First-principles data

## NaO (010) [Immm, orthorhombic], 19.4 Å film
hybrid DFT (HSE06) results
calculated lowest direct bandgap: 3.003 eV

## K2As3 [Fmmm, orthorhombic], neutral vacancy on the potassium sublattice (8-fold site), 30-atom cell, K-rich
r²SCAN+D4 results
formation energy: 2.07 eV

## A15 V3As [Pm-3n, cubic], titanium substituting for vanadium, 1 in 24
hybrid DFT (HSE06) results
calculated E_gap (HOMO-LUMO): 0.000 eV

## Rh3NiGa2 (110) [P4/mmm, tetragonal], 4.2 Å film
PBEsol+DMFT results
largest long-lived d-shell local moment in the paramagnetic state: 0.526 μ_B
max. d-shell μ_inst: 1.214 μ_B
quasiparticle mass renormalisation: 1.751

## Ti2N [P-3m1, trigonal], oxygen substituting for nitrogen, 1 in 9
DFT-PBEsol results
D(E) averaged from about 0.4 eV below to about 0.4 eV above EF: 0.797 states/eV per atom

## Ni3Au2CuSn6 [P-31m, trigonal]
DFT (r2SCAN) results
volume: 19.0 Å³/atom

## InGa4As4Sb [Cm, monoclinic], neutral vacancy on the arsenic sublattice (site 4 of 4), 30-atom cell, from the pure elements
PET-OMat-S (machine-learned potential) results
formation energy: 2.76 eV

## V2WMo2 (10-11) [R-3m, rhombohedral], 7.2 Å film
r²SCAN+rVV10 results
work function φ: 3.73 eV

## La6IrSn2 (10-10) [P-62m, hexagonal], 22.0 Å film
r²SCAN+SOC results
remark: doubtful: it includes the strain energy of another functional's geometry
surface energy per unit area: 0.78 J/m²

## Ag7Cu2 [C2/m], neutral Ag vacancy (site 3 of 4), 36-atom cell, Cu-rich
DFT (r2SCAN) results
formation energy: 1.02 eV

## Mg2Zn8Se2Te5S3 [Pm]
SevenNet-l3i5 (machine-learned potential) results
compression modulus: 50 GPa

## Hf3Sc3Ru4Ga2 [I4/mmm, tetragonal]
DFT (r2SCAN) results
D(E) averaged from about 0.4 eV below to about 0.4 eV above EF: 0.279 states/eV per atom
Hill shear modulus: 81.34 GPa
polycrystalline Young's modulus (Hill): 206.3 GPa
E_mix (ref. Sc3Ru2Ga and Hf3Ru2Ga, both P4/mmm): -61.59 meV/atom
ν (Hill average): 0.268
polycrystalline P-wave velocity: 5.126 km/s

## Al3B2As5 [I-4m2, tetragonal], neutral vacancy on the aluminum sublattice (site 1 of 2), 50-atom cell
AM05 results
remark: doubtful
net spin magnetisation per cell: 0.001 μ_B
maximum local spin moment: 0.000 μ_B

## CoAg3Ti2Al2 [C222, orthorhombic]
DFT-PBEsol results
calculated bandgap energy: 0.00 eV

## Y3RhSi3 [P-1], Pt substituting for Rh, 1 in 4
hybrid DFT (HSE06) results
substitutional energy: -0.14 eV

## Cd4HgS4Te (010) [Cm, monoclinic], 6.3 Å film
DFT (LDA) results
E_vac − E_CBM: 4.22 eV